First-principles data

Ag2SnTe4Tl2 (Ibam, orthorhombic) / r2SCAN+rVV10 / formation energy: -0.21 eV per atom
Mo2O8Re (C2/m, monoclinic) / r2SCAN+rVV10 / formation energy: -1.93 eV per atom
Ca5Ge3 (I4/mcm, tetragonal) / GGA-PBE / formation energy: -0.63 eV per atom
Ba2CdCl2Te2 (P-4m2, tetragonal) / r2SCAN+rVV10 / formation energy: -2.00 eV per atom
Co3Pt (Pmm2, orthorhombic) / r²SCAN / formation energy: -0.05 eV per atom
Y3Al5C6 (P3m1) / r2SCAN+D3 / formation energy: -0.46 eV per atom
Hg3PI3 (Pm) / r2SCAN+rVV10 / formation energy: -0.22 eV per atom
Ba2O12Rb2W3 (C2, monoclinic) / r²SCAN / formation energy: -2.64 eV per atom
InP3 (R-3m, rhombohedral) / r2SCAN+rVV10 / formation energy: -0.15 eV per atom
As3K2 (Fmmm, orthorhombic) / r2SCAN+rVV10 / formation energy: -0.53 eV per atom
H2O2Zn (Cm, monoclinic) / r2SCAN+rVV10 / formation energy: -1.24 eV per atom; vs experiment: H2O2Zn (orthorhombic, P212121): formation enthalpy -644 kJ/mol
Cs2S5SiTi (P-1, triclinic) / r2SCAN+rVV10 / formation energy: -1.40 eV per atom
LiLu3O5 (C2, monoclinic) / HSE / formation energy: -3.34 eV per atom
AgCsF6Fe (P4/nmm, tetragonal) / r2SCAN+U / formation energy: -2.29 eV per atom
Be4RhTi (Cmmm, orthorhombic) / r²SCAN / formation energy: -0.36 eV per atom
LiPb (R-3m, rhombohedral) / r²SCAN / formation energy: -0.24 eV per atom; vs experiment: LiPb (ζ): formation enthalpy -61.2 kJ/mol
Mn3CN (I4mm) / r²SCAN / formation energy: -0.27 eV per atom
Al2Fe3Ge3 (P-4n2, tetragonal) / LDA / formation energy: -0.27 eV per atom
Hg3O8V2 (R-3m, rhombohedral) / r²SCAN / formation energy: -1.49 eV per atom
Ag2S (I41/amd, tetragonal) / r2SCAN+D4 / formation energy: -0.10 eV per atom; vs experiment: Ag2S (P21/c): formation enthalpy -32.6 kJ/mol
Li7Sn3 (P21/m, monoclinic) / GGA-PBE / formation energy: -0.40 eV per atom
PTlZn (P213, cubic) / r²SCAN / formation energy: -0.13 eV per atom
MoO6Ra3 (R-3, rhombohedral) / r²SCAN / formation energy: -2.66 eV per atom
BaCdS4Ti (I-4, tetragonal) / GGA-PBE / formation energy: -1.33 eV per atom
Cl3CsHg (P4/mmm, tetragonal) / r2SCAN+rVV10 / formation energy: -1.49 eV per atom
ClDyS (P21/c, monoclinic) / r²SCAN / formation energy: -2.52 eV per atom
K2PtSb2 (Cmmm, orthorhombic) / r²SCAN / formation energy: -0.55 eV per atom
Bi3Br2LiO4 (Amm2, orthorhombic) / optB86b-vdW / formation energy: -1.43 eV per atom
BiGeTaO6 (P-1) / r2SCAN+rVV10 / formation energy: -2.26 eV per atom
BaO6OsRu (P-6c2, hexagonal) / r²SCAN / formation energy: -1.68 eV per atom
GdLiPb2S4 (I4/mmm, tetragonal) / r²SCAN / formation energy: -1.32 eV per atom
LiOH·4H2O (P1) / r²SCAN / formation energy: -1.13 eV per atom